First-principles data

Calculations on the Beᵢ-In_{Ga} associate in wurtzite GaN (charge +2, Cs symmetry, local vibrational mode: the 3rd highest of 5, in a phonon gap) with RPBE at r²SCAN's lattice (remark: its lab check passed, but had no case like this) yield a harmonic wavenumber ν̃ of 480 1/cm.
With PBE0-D3(BJ)//ωB97X-D3(BJ), we obtain for the gas-phase oxidative addition Rh(EtCp) + PH3 → RhH(EtCp)(PH2) (remark: the same calculation in ωB97M-V missed its lab check on activation energies) a TS enthalpy at 298 K vs. separated reactants (triplet path, step 2 of 2) of -132.3 kJ/mol.
With BEEF-vdW on rev-vdW-DF2 geometries, we obtain for an ordered monolayer of the phosphonic acid C12H24F3O3P (R-PO(OH)2 → RPO3H* + ½ H2, R = 12,12,12-trifluorododecyl) on clean aluminum (111) surface (packing density 4.15 molecules/nm², 2 per supercell) (remark: this kind of calculation missed its lab check; such changes were mostly too negative; a thicker slab binds a little more weakly) a coating-induced work function change of -0.20 eV.
With transition-state theory on r²SCAN+rVV10, we obtain for the reaction O-H* + InMe3 → O-InMe2* + CH4 (first ligand exchange) on monoclinic ZrO₂(1̄11), hydroxylated with 2.3 nm⁻² terminal OH, 2.3 nm⁻² bridging OH and 2.3 nm⁻² H₂O (surface cell area 1.33 nm²) (remark: this method missed its lab check on barriers) a log10 of the gas-surface reaction rate in s⁻¹ per free site at a reactant gas pressure of 1 Torr and 300 °C of 4.4 and a log10 of the gas-surface reaction rate in s⁻¹ per free site at a reactant gas pressure of 1 Torr and 400 °C of 3.7.
Calculations on planar-constrained layered-hexagonal ZnO:S (S on 8.33% of anion sites) (unstrained Zn₄₈O₄₄S₄ supercell) with GGA-PBEsol (remark: not checked against measurements) yield an energy above the wurtzite phase of 156.0 meV per formula unit.
Calculations on the point defect Hᵢ in c-BAs (total spin moment of 0 μB in the +1 charge state and 1 μB in the 0 charge state) with DD-r²SCAN (remark: such values missed their lab check) yield a full width at half maximum of the emission band at 0 K for electron capture at charge +1 of 0.23 eV and a full width at half maximum of the emission band at 0 K for hole capture at charge 0 of 0.16 eV.
With ωB97X-D3(BJ), we obtain for gaseous Ga(CH3S)(CH3)2 a dipole moment of 1.97 D.
Calculations on the Cl_{C}-As_{Si} associate in 4H-SiC (hk configuration, Si(h) and C(k) sites, total magnetic moment 1 μ_B for q = +3 and 0 μ_B for q = +2) with DD-r²SCAN (remark: the pair isn't bound at some charges; such values missed their lab check) yield an Eem^vert (e⁻ capture, initial q = +3) of 1.92 eV, a vertical optical transition energy for electron ionization at q = +2 of 3.03 eV, a classical (Franck-Condon) emission energy for radiative hole capture at charge +2 of 0.47 eV and a vertical valence-band-to-defect transition energy, initial charge +3 of 1.58 eV.
Calculations on the reaction Zr(CH3)2Cp2* → Zr(CH3)Cp2* + CH3* on Al-terminated D023-ZrAl3(110) with harmonic transition-state theory on rev-vdW-DF2 (remark: this method missed its lab check on barriers; the barrier may be too low, as DFT didn't follow the whole path; the barrier may be far too high, as the path may not begin at the reactant's lowest pose) yield a log10 of the rate constant of the forward reaction in s⁻¹ at 200 °C of 7.0, a log10 of the rate constant of the forward reaction in s⁻¹ at 300 °C of 8.2, a log10 of the rate constant of the forward reaction in s⁻¹ at 400 °C of 9.0, a log₁₀(k_−1/s⁻¹), reverse step, per site with θ = 1 for each reacting adsorbate, T = 300 °C of 0.5 and a log10 γ at 300 °C, γ = reaction probability per gas-surface collision of -4.0.
With r²SCAN+rVV10, we obtain for the band of the antisymmetric Ti-Cl stretch of Cl bonded to Ru and Ti (one mode per cell) at the reacting site before the step TiCl2* → TiCl* + Cl* (earlier: TiCl4 dissociates at its bond to Cl, then the fragment gives Cl to the face) on pristine Ru(0001) (1.0 nm² supercell) (remark: such values missed their lab check in r2SCAN+rVV10) a band position (harmonic approximation) of 384 1/cm.
With RPBE//rev-vdW-DF2, we obtain for the reaction Cu(CH3CH(CH2)CH3)* → Cu(CH3C(CH2)CH3)* + H* on Al/Cu-terminated θ-CuAl2(101) (remark: this method puts whole depositions too far uphill; a bond is so stretched that an adsorbate may be little more than its pieces) a ΔE_rxn (species adsorbed separately) of 0.06 eV.
With GGA-PBEsol, we obtain for the band of the bend of OH bonded to two Zn (the lower in wavenumber of 2 such; one mode per cell) at the reacting site before the step O-AlCl2* + H2O → O-AlCl(OH)* + HCl (earlier: AlCl3 monomer binds at O-H and loses Cl as HCl) on amorphous InGaZnO₄ surface with 6.9 OH groups per nm² (1.2 nm² supercell) (remark: such values missed their lab check in r2SCAN+rVV10; one small patch, and a learned potential made the glass) a band position (harmonic approximation) of 743 1/cm.
Calculations on MoSi2 in P6222 (C40 structure, in tension along [0001], other stresses relaxed) with RPBE (remark: the same calculation in r2SCAN missed its lab check; treated as a metal, though r2SCAN gives it a small gap; in r2SCAN an instability sets in before the peak) yield a tensile σ_ideal (first true-stress peak) of 33.4 GPa.
Calculations on the H-O pair (interstitial H and interstitial O) in Rh in Fm3̄m (108 atoms in the defect-free supercell) with r²SCAN (remark: not checked against measurements) yield an Eb of the most stable configuration found (Eb > 0 for attraction) of 0.008 eV.
Calculations on the band of the bend of OH bonded to two Hf (the 2nd highest in wavenumber of 3 such; one mode per cell) at the reacting site before the step O-H* + HfCp2Cl2 → O-Hf(C5H5)2Cl* + HCl on hydroxylated (1̄11)-oriented monoclinic HfO₂ surface with 2.3 × 10¹⁴ terminal and 2.3 × 10¹⁴ bridging OH per cm² (1.3 nm² supercell) with GGA-PBEsol (remark: not checked against measurements; other bonds also changed, which the equation doesn't show) yield an integrated IR absorption intensity per cell, polarised along the surface normal of 53 km/mol.
Calculations on diffusion of the pair of substitutional B and a vacancy on Si sites along the coincidence interface of tetragonal MoSi2(110) with N-terminated TiN(111) (surface cell ratio 4:9, misorientation 0.1°, ε1 = 0.9% and ε2 = 0.6% in TiN) with r²SCAN (remark: this method missed its lab check; an idealized interface) yield an Em along [1̄11] of 1.84 eV, an activation energy for in-plane migration normal to [1̄11] of 1.84 eV, a minimum migration barrier over directions, relative to the bulk value of 1.22 eV and a migration barrier in the easiest direction minus the bulk's, plus the segregation energy of -0.96 eV.
Calculations on InP (F-43m) with Ca on 1.56% of the In sites (3.1×10²⁰ cm⁻³) (periodic array of neutral dopants, at the undoped r2SCAN+rVV10 lattice, no spin-orbit coupling) with TASK on r²SCAN geometries (remark: not checked against measurements) yield an εv − εF of 0.102 eV and an E_CBM − EF of 1.932 eV.
Calculations on a C atom (bonded to 3 H and N; one of 4 alike) of intact adsorbed Hf(NEtMe)4 on bare Ir(111) surface (adsorption density 0.63 nm⁻²) with r²SCAN+rVV10 yield a distance from C to its nearest bonded H neighbour of 1.09 Å, a largest bond length d(C–H) of 1.10 Å, a C–N bond length of 1.47 Å and a Δz above the uppermost heavy atom of the adsorbate-free surface of 2.8 Å.
Calculations on the SiH₂Cl₂* → SiH₂Cl* + Cl* step on Co/Si-terminated CoSi(100) carrying 0.6 preadsorbed 1,4-diisopropyl-1,4-diazabutadiene (iPr-dad) ligands per nm² (1.56 nm² cell, iPr-dad: 1,4-diisopropyl-1,4-diazabutadiene) with rev-vdW-DF2 (remark: this method missed its lab check on clean surfaces' barriers; the barrier may be far too high, as the path may not begin at the reactant's lowest pose) yield an activation energy of the reverse reaction from the separately adsorbed products of 0.73 eV and an ETS relative to the gas-phase reactant of -1.45 eV.
With LAK on r²SCAN geometries, we obtain for an O atom (bonded to 3 In and 1 Zn; 3.84 Å from the defect) at interstitial H (charge -1; as a hydroxyl; nearest metals In at 2.6 Å, In at 2.7 Å, In at 2.7 Å, In at 2.7 Å and In at 2.7 Å) in amorphous mixed oxide of indium, gallium and zinc in the atomic proportions 4:1:1 (remark: such values missed their lab check; a learned potential made the glass; the structure isn't a minimum in HSE06; it may ionize in a larger cell; metals trap two of the electrons, and in HSE06 such forms are almost never as stable as charge +1) a ¹⁷O QCC (C_Q) of -0.56 MHz.
With r²SCAN with semicore states, we obtain for an O atom (bonded to 2 In and 1 Ga at 1.90 to 2.22 Å) in a-InGaO (In:Ga = 2:1) (pristine structure from quench run 8) (remark: such values missed their lab check; a learned potential made the glass) a ¹⁷O QCC (C_Q) of 2.77 MHz.
Calculations on a Ga atom (bonded to 4 O at 1.83 to 1.94 Å; 2.8 Å from the defect's centre; 4.4 Å into the amorphous InGaZn4O7 from the interface) at an O vacancy (charge +2; 2.7 Å into the amorphous InGaZn4O7 from the interface) in a stack of a-HfO₂-coated a-InGaZn₄O₇ with PBEsol ΔSCF on HSE06 geometries (remark: atoms' shifts narrowly missed their lab check; one small model of the interface; includes a wider rearrangement of the stack) yield a Ga 2p binding energy shift with respect to the same atom without the defect of 0.23 eV, an initial-state contribution to the Ga 2p core-level shift relative to the same atom without the defect of 0.28 eV and a core-hole screening contribution to the Ga 2p shift with respect to the same atom in the absence of the defect of -0.05 eV.
With r²SCAN, we obtain for W on Ti's site in TiSi2 in Cmcm (rich limits set by the pure elements or spontaneous vacancies, ignoring other compounds) (remark: not checked against measurements) a dissolution energy of W from bulk W (Ti-rich) of 1.66 eV and a dissolution energy of W from bulk W (Si-rich) of 0.25 eV.
Calculations on the point defect Re_{Y} in YAG (Y₃Al₅O₁₂) with r²SCAN with HSE06 band edges (remark: spin-orbit coupling matters here, and is left out; less sure for a partly filled d or f shell; an unsure finite-size correction; the host's gap may be too narrow) yield a (3+/2+) triple donor level above the valence band of 1.33 eV and a (3+/2+) triple donor level below the conduction band of 4.92 eV.
Calculations on the 12 non-hydroxyl O atoms (those within 4 Å of the defect) at interstitial H (charge -1; as a hydroxyl; nearest metals Ga at 2.5 Å, Zn at 2.6 Å, Zn at 2.8 Å, Zn at 2.8 Å and Ga at 3.1 Å) in a-GaZnO (Ga:Zn = 1:1) with r²SCAN (remark: not checked against measurements; a learned potential made the glass; metals trap two of the electrons; includes a lasting rearrangement of the glass; without the cell's charged background, about 0.2 eV higher per unit of positive charge) yield an average initial-state O 1s BE shift vs. the same atoms in the defect-free cell of -0.10 eV.
Calculations on the band of the Ge-H stretch of GeH bonded to B and two Ge (one mode per cell) at the reacting site after the step BH3(g) → BH2* + H* (at the two atoms of one dimer (bare Ge and bare Ge)) on bare germanium (001) surface with a 2×1 reconstruction (2.6 nm² supercell) with r²SCAN+rVV10 (remark: other bonds also changed, which the equation doesn't show; the product may have lower forms) yield an average bond length for the stretching mode of 1.552 Å and a longitudinal interatomic force constant (Cartesian IFC) of the bond of 14.0 eV/Å².
Calculations on an N atom (in a molecule with no bond to the surface; bonded to 2 C and Hf; one of 3 alike) of intact adsorbed HfCp(NMe2)3 on clean MgO(100) (adsorption density 0.71 nm⁻²) with HSE06 ΔSCF on r²SCAN+rVV10 geometries (remark: not checked against measurements) yield a core-level N 1s binding-energy shift relative to N bonded to 2 C and Hf in gaseous HfCp(NMe2)3, a mean over 3 such atoms of 0.11 eV.
With r²SCAN on HSE06 geometries, we obtain for the Hf_{Y}-Ca_{Y} associate in cubic Y₂O₃ in Ia3̄ (charge +1, spin 1/2, on the Y site with 6 O at a mean 2.28 Å and the Y site with 6 O at a mean 2.28 Å, about C1 symmetry, nucleus: O with 3 Y at 2.30 to 2.53 Å and 1 Ca at 2.51 Å, with the most spin) (remark: in a test radical the isotropic part was over 25% off the all-electron value) an a_iso(¹⁷O) of -69.8 MHz and a uniaxial hyperfine constant b of the oxygen-17 nucleus (A∥ = a + 2b) of -94.7 MHz.
Calculations on the reaction CH* → C* + H* on Al/Cu-terminated η2-CuAl(001) (axes b < c < a) with rev-vdW-DF2 (remark: this method missed its lab check) yield a barrier height from the adsorbed reactant to the transition state of 1.92 eV.
With ωB97M-V/C-PCM//B3LYP-D4, we obtain for HF attack with Si–N bond breaking at the SiF₂-NH site of a SiF₂NH(SiH₂NH)₃ ring cluster representing silicon nitride in aqueous medium (plus 3 explicit H2O, etchant conc. 1 M, proceeding associatively on a path other than the lowest found) (remark: this method missed its lab check; ωB97M-V's Si-N barriers are far below those from measured etch rates) a free energy of activation ΔG_act (25 °C, max. rise from reactants or any prior minimum) of 47.4 kJ/mol.
With ωB97X-D3(BJ), we obtain for gaseous Ni(CH3O)(dmap) (dmap: 1-dimethylamino-2-propoxide) a dipole moment of 3.08 D.
Calculations on CaTiO₃ in the perovskite structure with 1 H_i and 1 Ti-site Sc per 8 f.u. (minimum-energy configuration among those sampled, fully optimized, P1 symmetry, a ≤ b ≤ c in pseudocubic notation) with GGA-PBEsol (remark: not checked against measurements) yield a unit-cell edge length a of 3.803 Å, a unit cell parameter b of 3.828 Å, a lattice constant c of 3.873 Å, a unit-cell volume per formula unit (V/Z) of 56.37 Å³, a mean bridging-anion bond angle between neighbouring octahedra of 151.7 deg and a largest departure of a unit-cell angle from 90° of 1.4 deg.